{"compound": "atomic H on the ferromagnetic Ni(111) surface", "system": "weakest-bound of 7 H_ads per cell (14.7 nm⁻²), lowest-energy site, the rest coadsorbed", "method": "rev-vdW-DF2", "height of H above the clean surface's top atoms [Å]": 0.94, "distance from H to the nearest Ni [Å]": 1.66, "distance from H to the nearest other H of the layer [Å]": 2.47, "Bader charge of H [e]": -0.19, "change in the slab's magnetic moment [μB]": -3.7}
{"compound": "subsurface H_i in Al3Ti(110) (Al termination)", "system": "H coverage of 1.4 atoms/nm², most favorable site 2.15 to 5 Å beneath the surface", "method": "rev-vdW-DF2", "height of H above the clean surface's top atoms [Å]": -3.81, "distance from H to the nearest Ti [Å]": 1.79, "distance from H to the nearest Al [Å]": 1.92, "Bader charge of H [e]": -1.08}
{"compound": "the transition state for diffusion of H into the Sc-terminated ScSi(010) surface", "system": "axes c < a < b, the most weakly bound atom of an adsorbed layer of 10.3 H atoms/nm² (6 per cell), with the others left on the surface, between its most stable site on the surface and that up to 2.15 Å deep", "method": "rev-vdW-DF2", "height of H above the clean surface's top atoms [Å]": -1.01, "distance from H to the nearest Si [Å]": 1.68, "distance from H to the nearest Sc [Å]": 1.90, "distance from H to the nearest other H of the layer [Å]": 3.66, "Bader charge of H [e]": -0.71}
{"compound": "H in place of one Si atom in the top plane of the Si-terminated tetragonal MoSi2(112) surface", "system": "H sits at the side of the vacancy, whose formation is included", "method": "rev-vdW-DF2", "height of H above the clean surface's top atoms [Å]": 0.26, "displacement of H from the lattice site [Å]": 2.00, "distance from H to the nearest Si [Å]": 1.64, "distance from H to the nearest Mo [Å]": 1.92, "Bader charge of H [e]": -0.53, "largest displacement of a host atom [Å]": 0.65}